Calculated properties

compound; space group; system; theory; result; expt.
hexagonal LiNaB2C2; No. 194; carriers: holes, per-atom: 0.1; r2SCAN meta-GGA; "superconducting critical temperature Tc at a hole concentration of 0.1 per atom in r2SCAN 51.2 K; r2SCAN superconducting transition temperature from anisotropic theory with 0.1 holes per atom 97.4 K; r2SCAN electron-phonon coupling constant λ at a doping of 0.1 holes per atom 1.03; ω_log (r2SCAN, 0.1 holes/atom) 58.2 meV"; -
monteponite (cadmium oxide); -; -; HSE06 hybrid DFT; "calculated min. direct gap 2.27 eV; theoretical density 8.18 g/cm^3; energy above the convex hull of competing phases -302 meV atom⁻¹"; smallest direct gap 2.2 eV, density 8.15 g/cm³ (rock-salt)
orthorhombic Ag2Dy2Ba3O5Te2; No. 36; -; r²SCAN+rVV10; "theoretical density 7.29 g/cm^3; energy above the convex hull of competing phases 24 meV atom⁻¹"; -
orthorhombic Bi3Al2GaInAs; No. 25; -; Meep, on r²SCAN; "extinction ratio of the wire grid at 365 nm 58.5 dB; TM transmittance of the wire-grid polarizer at 365 nm 59 %"; -
orthorhombic AlGaO3; No. 62; -; r2SCAN meta-GGA; bulk modulus 194 GPa; -
Sc4MgB4N3; P-3m1; spin-orbit: if heavy; phonons alone in r²SCAN, at 300 K; "resistivity due to electron-phonon scattering at 300 K 25.89 μΩ cm; electron MFP at 300 K (r²SCAN, incl. SOC correction if any) 12.0 nm"; -
scheelite-type barium molybdate; No. 88; (101) surface; r2SCAN meta-GGA; surface energy 0.54 J/m2; -
tetragonal CoLaGe; No. 129; -; r2SCAN meta-GGA; "largest site-resolved magnetic moment 1.48 μB; net magnetization 0.00 T; absolute DOS spin polarization at EF 0.00 %"; -
orthorhombic WYN3; No. 62; temperature: 300; Boltzmann equation in PET-MAD, on a structure that the potential relaxed and DFT didn't; "wave-like tunneling fraction of κL at 300 K from the Boltzmann transport equation with a machine learning potential 5.59 %; MLIP-BTE ratio of four-phonon to total scattering for heat-conducting modes at T = 300 K 8.8 %; phonon mean free path at 50% cumulative lattice thermal conductivity at 300 K (BTE, machine-learning potential) 50.9 nm; a-axis lattice thermal conductivity at 300 K (BTE, machine-learned potential) 5.05 W/(m·K); κL along b at 300 K (BTE, MLIP) 6.63 W/(m·K); lattice thermal conductivity κL in the c direction at 300 K from the phonon BTE with a machine learning interatomic potential 3.06 W/(m·K)"; -
orthorhombic Ga3Fe2N5; No. 44; temperature: 300; r2SCAN meta-GGA; "four-phonon scattering fraction for heat-carrying modes at 300 K from the Boltzmann transport equation with r2SCAN 5.2 %; r2SCAN BTE mean free path Λ50 at 50% thermal conductivity accumulation at 300 K 245.0 nm"; -
hexagonal CoLi2Si3; No. 194; (10-10) surface, treated as non-magnetic; r2SCAN meta-GGA; surface energy 0.98 J/m2; -
rhombohedral Cu2Co2Ti3Sb4; No. 160; (0001) surface; r2SCAN meta-GGA; surface energy 0.59 J/m2; -